Simulation summary

formula & symmetry & functional & electronic density of states at the Fermi level N(EF) [per eV per atom] \\
\hline
TaRu3 & Imm2 & r²SCAN & 0.60 \\
InCuSe2 & P-4m2, #115 & r2SCAN+rVV10 & 0.003 \\
Rh2PaCa2 & C2/c, #15 & r²SCAN & 0.67 \\
Al3Ir4Mn & I4/mmm, #139 & r²SCAN & 0.16 \\